Calculated properties

* W₃FeB₃ (Cmcm, No. 63), (130) facet: DFT (r2SCAN) work function 4.89 eV
* Nb₃Se₂ (I4/mmm, No. 139): optB86b-vdW calculated band gap 0.00 eV
* YCuMg₃S₅ (C2/m, No. 12): DFT (r2SCAN) G-modulus 41 GPa, Young's modulus E 106 GPa
* Tl₂LaSb₄O₁₂Cl (R3̄, No. 148), (0001) facet: r2SCAN+rVV10 IP 6.53 eV
* Ag₂CuVO₄ (Cc, No. 9): DFT (r2SCAN) G-modulus 20 GPa, Young's modulus E 55 GPa
* Ni₅O₂(OH)₄F₂ (P2/m, No. 10): r2SCAN+U maximum local magnetic moment 1.75 μB, magnetisation μ_0M 0.16 T, ferromagnetic stabilization energy relative to the lowest competing magnetic order -46 meV per magnetic atom
* Ca₁₀V₆O₂₅ (P1, No. 1): DFT (r2SCAN) bulk modulus B_0 64 GPa
* Nd3Si6N11 (P4bm): DFT (r2SCAN) bulk modulus B_0 162 GPa
* NiCu₂N (P4/mmm, No. 123), (102) facet: DFT (r2SCAN) work function 5.04 eV
* zinc silicate-III (Pnma, No. 62): DFT (r2SCAN) bulk modulus B_0 87 GPa
* gamma-ZrNiH₃, (041) facet, no spin: DFT (r2SCAN) γ_surf 1.39 J/m2
* SrAgScTeO₆ (P2₁, No. 4): DFT (r2SCAN) formation energy per atom -2.19 eV/atom
* CsLaRu₄As₄ (P4mm, No. 99): DFT (r2SCAN) bulk modulus B_0 47 GPa
* LaZn₃Al₂ (Cmmm, No. 65): DFT (r2SCAN) formation energy per atom -0.37 eV/atom
* SrSnSi₅N₈ (Pmn2₁, No. 31): hybrid DFT (HSE06) net magnetization 0.00 μB/atom
* Hf₂Ta₂N₅ (C2/m, No. 12), interstitial He atom: DFT (r2SCAN) E_b of one added He atom -0.95 eV, volume change on inserting one He atom 1.6 Å^3, change in total magnetization of the cell upon insertion of one He atom 0.00 μB
* IrSiTe (P21/c): r2SCANh formation energy per atom -0.62 eV/atom
* TiMo₃C₃ (Pmma, No. 51): DFT (r2SCAN) crystal density 7.90 g/cm³, energy above the lowest-energy combination of other phases 87 meV/atom, E_coh per atom 6.68 eV/atom, electronic DOS g(E_F) 0.46 per eV per atom
* Mo5TcGe6Si6 (Cmm2): DFT (r2SCAN) bulk modulus B_0 186 GPa
* Y₄Pt₉Al₂₄ (C2/m, No. 12), (131̄) facet: DFT (r2SCAN) γ_surf 1.63 J/m2
* Ir₂CuB (P6₃/mmc, No. 194), (101̄1) facet: DFT (r2SCAN) work function 5.23 eV
* Li₄Ca₄Si₂S₅ (R3̄m, No. 166): DFT (r2SCAN) G-modulus 38 GPa, Young's modulus E 92 GPa
* Ti₃O (P6₃22, No. 182): DFT (r2SCAN) formation energy per atom -1.51 eV/atom
* BaPr₂NiO₅ (P4/mbm, No. 127): DFT (r2SCAN) G-modulus 70 GPa, Young's modulus E 181 GPa
* CsCl-type cobalt aluminide: DFT (PBEsol) crystal density 6.34 g/cm³, energy above the lowest-energy combination of other phases -108 meV/atom, electronic DOS g(E_F) 0.35 per eV per atom [experiment: density 6.1 g/cm³]
* Zr12CdTlC6Te4 (P-6): DFT (r2SCAN) net magnetization 0.00 μB/atom
* Ta₅N₆ (C2/m, No. 12), slab: large: RPBE E_ads(H) from RPBE -0.17 eV
* Ca₇Ag₂₄PdF₄₈ (Cm, No. 8): DFT (r2SCAN) formation energy per atom -1.97 eV/atom
* TlGd4Al3Ta2O16 (Pc): r2SCAN+rVV10 crystal density 8.17 g/cm³, energy above the lowest-energy combination of other phases 29 meV/atom, E_coh per atom 6.97 eV/atom
* VCoB (Pnma), face: (1 1 2): PBEsol, with faces that a learned potential relaxed and DFT didn't 5 nm particle formation energy from slabs optimized with a machine learning potential rather than DFT -0.366 eV/atom
* TlHoW₂O₈ (C2/c, No. 15): hybrid DFT (HSE06) (remark: 4f levels left out) calculated band gap 4.04 eV
* CaAlBO4 (Pnma): PBE0 calculated minimum direct band gap 7.85 eV, crystal density 3.32 g/cm³, energy above the lowest-energy combination of other phases 41 meV/atom